Calculated properties

formula & system & functional & remark & result \\
\hline
gaseous CF3Br & name: bromotrifluoromethane & r2SCAN-D4//ωB97X-D3(BJ) & this method's mean absolute error is over its lab check's limit & IE_v 11.64 eV \\
gaseous NiOI & name: iodooxonickel & PBE0-D3(BJ)//ωB97X-D3(BJ) & not checked against measurements; includes a large, rough spin-orbit shift & IE_v 9.64 eV \\
gaseous GaMe2(SH) & name: dimethyl(sulfanyl)gallium & ωB97M-V//ωB97X-D3(BJ) & not checked against measurements & IE_v 9.57 eV; first adiabatic ionization energy 8.94 eV; electron affinity E(optimized neutral) − E(optimized anion) 0.17 eV; vertical detachment energy of the anion 1.12 eV \\
gaseous Si(OH)2(OEt) & name: ethoxodihydroxosilicon & PBE0-D3(BJ)//ωB97X-D3(BJ) & not checked against measurements & IE_v 7.95 eV; first adiabatic ionization energy 6.45 eV; EA (vertical) 0.51 eV; electron affinity E(optimized neutral) − E(optimized anion) 1.26 eV; vertical detachment energy of the anion 2.22 eV \\
gaseous InFCl2 & name: dichlorofluoroindium & r2SCAN-D4//ωB97X-D3(BJ) & not checked against measurements & IE_v 11.54 eV; first adiabatic ionization energy 11.09 eV; EA (vertical) 1.25 eV; electron affinity E(optimized neutral) − E(optimized anion) 2.54 eV; vertical detachment energy of the anion 3.49 eV \\
gaseous BCl3(OH2) & name: aquatrichloroboron & B2GP-PLYP-D3(BJ)//ωB97X-D3(BJ) & not checked against measurements & IE_v 10.69 eV; first adiabatic ionization energy 10.20 eV; adiabatic EA (anion relaxes to weakly associated fragments) 1.00 eV; vertical detachment energy of the anion (weakly bound fragments) 5.74 eV \\
gaseous SnH(NH2)3 & name: triamidohydridotin & r2SCAN-D4//ωB97X-D3(BJ) & not checked against measurements & IE_v 8.50 eV; first adiabatic ionization energy 8.26 eV \\
gaseous SiF3(NH2) & name: aminotrifluorosilane & ωB97M-V//ωB97X-D3(BJ) & not checked against measurements & IE_v 11.46 eV; first adiabatic ionization energy 10.67 eV \\
gaseous BH2Et & name: ethylborane & r2SCAN-D4//ωB97X-D3(BJ) & this method's mean absolute error is over its lab check's limit & IE_v 10.92 eV \\
gaseous ZrMeF2 & name: difluoro(methyl)zirconium & r2SCAN-D4//ωB97X-D3(BJ) & not checked against measurements & IE_v 7.55 eV; first adiabatic ionization energy 7.20 eV; EA (vertical) 0.58 eV; electron affinity E(optimized neutral) − E(optimized anion) 0.64 eV; vertical detachment energy of the anion 0.69 eV \\
gaseous ZrCl(NH2)3 & name: triamidochlorozirconium & r2SCAN-D4//ωB97X-D3(BJ) & not checked against measurements & IE_v 8.85 eV; first adiabatic ionization energy 8.35 eV \\
gaseous YMe2(OH) & name: hydroxodimethylyttrium & r2SCAN-D4//ωB97X-D3(BJ) & not checked against measurements & IE_v 7.82 eV; first adiabatic ionization energy 7.44 eV; EA (vertical) 0.53 eV; electron affinity E(optimized neutral) − E(optimized anion) 0.74 eV; vertical detachment energy of the anion 0.77 eV \\
gaseous YOBr & name: bromooxoyttrium & B2GP-PLYP-D3(BJ)//ωB97X-D3(BJ) & not checked against measurements & IE_v 9.50 eV; first adiabatic ionization energy 9.03 eV; EA (vertical) 1.31 eV; electron affinity E(optimized neutral) − E(optimized anion) 1.44 eV; vertical detachment energy of the anion 1.44 eV \\
gaseous HfCp2F & name: bis(cyclopentadienyl)fluorohafnium & PBE0-D3(BJ)//ωB97X-D3(BJ) & not checked against measurements & IE_v 5.87 eV; first adiabatic ionization energy 5.82 eV; electron affinity E(optimized neutral) − E(optimized anion) 0.15 eV; vertical detachment energy of the anion 0.23 eV \\
gaseous MgF2 & name: magnesium difluoride & ωB97M-V//ωB97X-D3(BJ) & unsure, as CCSD(T) disagrees & IE_v 13.44 eV \\
gaseous IrS2 & name: iridium disulfide & CCSD(T)//ωB97X-D3(BJ) & not checked against measurements & IE_v 8.89 eV; electron affinity E(optimized neutral) − E(optimized anion) 3.26 eV \\